When VWSb (I4/mmm) is calculated with r2SCAN+rVV10, the 5p orbital population per Sb atom (occupied states) is 3.4 and the normalized first moment of the occupied Sb 5p projected density of states about E_F is -3.40 eV.
We ran DFT (r2SCAN) on Sc2Mg3Zn3 (Pm) and found that its 3d orbital population per Sc atom (occupied states) is 2.3, its normalized first moment of the occupied Sc 3d projected density of states about E_F is -1.35 eV, its 3d orbital population per Zn atom (occupied states) is 10 and its normalized first moment of the occupied Zn 3d projected density of states about E_F is -7.27 eV.
When NiPtIn4 (P4/mmm, no. 123) is calculated with DFT (r2SCAN), the 3d orbital population per Ni atom (occupied states) is 8.9, the normalized first moment of the occupied Ni 3d projected density of states about E_F is -1.72 eV, the 5d orbital population per Pt atom (occupied states) is 9.0, the normalized first moment of the occupied Pt 5d projected density of states about E_F is -3.48 eV, the 5s orbital population per In atom (occupied states) is 1.1 and the normalized first moment of the occupied In 5s projected density of states about E_F is -5.84 eV.
When GdGaO3 (Pnma, no. 62) is calculated with DFT (r2SCAN), the 4p orbital population per Ga atom (occupied states) is 0.7, the DOS-weighted average of E − E_VBM over occupied Ga 4p states is -3.30 eV, the 2p orbital population per O atom (occupied states) is 4.9 and the DOS-weighted average of E − E_VBM over occupied O 2p states is -1.71 eV.
When Os2Al3 (I4/mmm, no. 139) is calculated with DFT (r2SCAN), the 5d orbital population per Os atom (occupied states) is 7.4, the normalized first moment of the occupied Os 5d projected density of states about E_F is -2.45 eV, the 3p orbital population per Al atom (occupied states) is 2.1 and the normalized first moment of the occupied Al 3p projected density of states about E_F is -4.27 eV.
When La2CoGa6 (Fm-3m, no. 225) is calculated with DFT (r2SCAN), the 5d orbital population per La atom (occupied states) is 2.4, the normalized first moment of the occupied La 5d projected density of states about E_F is -2.60 eV, the 4f orbital population per La atom (occupied states) is 0.2, the normalized first moment of the occupied La 4f projected density of states about E_F is -1.56 eV, the 3d orbital population per Co atom (occupied states) is 7.9 and the normalized first moment of the occupied Co 3d projected density of states about E_F is -1.47 eV.
When V6PtSi (Pm-3, no. 200) is calculated with DFT (r2SCAN), the 3d orbital population per V atom (occupied states) is 4.0, the normalized first moment of the occupied V 3d projected density of states about E_F is -1.78 eV, the 5d orbital population per Pt atom (occupied states) is 8.7, the normalized first moment of the occupied Pt 5d projected density of states about E_F is -5.02 eV, the 3p orbital population per Si atom (occupied states) is 3.2 and the normalized first moment of the occupied Si 3p projected density of states about E_F is -3.85 eV.
When Fe2Ni3 (Fdd2, no. 43) is calculated with DFT (r2SCAN), the 3d orbital population per Fe atom (occupied states) is 6.6, the normalized first moment of the occupied Fe 3d projected density of states about E_F is -3.46 eV, the 3d orbital population per Ni atom (occupied states) is 8.8 and the normalized first moment of the occupied Ni 3d projected density of states about E_F is -2.51 eV.
We ran DFT (r2SCAN) on Mg2Rh5InB2 (P4/mbm) and found that its 2p orbital population per B atom (occupied states) is 2.4 and its normalized first moment of the occupied B 2p projected density of states about E_F is -4.56 eV.
When NaAmNb4O12 (I4/mmm) is calculated with DFT (r2SCAN), the 6d orbital population per Am atom (occupied states) is 1.0, the DOS-weighted average of E − E_VBM over occupied Am 6d states is -4.38 eV, the 5f orbital population per Am atom (occupied states) is 6.2, the DOS-weighted average of E − E_VBM over occupied Am 5f states is -0.91 eV, the 4d orbital population per Nb atom (occupied states) is 2.4 and the DOS-weighted average of E − E_VBM over occupied Nb 4d states is -5.25 eV.
When TlCeAgS3 (Cmcm, no. 63) is calculated with r2SCAN+rVV10, the 6s orbital population per Tl atom (occupied states) is 1.9, the DOS-weighted average of E − E_VBM over occupied Tl 6s states is -4.24 eV, the 6p orbital population per Tl atom (occupied states) is 0.9, the 4d orbital population per Ag atom (occupied states) is 9.7, the DOS-weighted average of E − E_VBM over occupied Ag 4d states is -3.91 eV and the 5d orbital population per Ce atom (occupied states) is 2.2.
We ran DFT (r2SCAN) on Rb2LiGdF6 (Fm-3m) and found that its 2p orbital population per F atom (occupied states) is 5.7 and its DOS-weighted average of E − E_VBM over occupied F 2p states is -1.51 eV.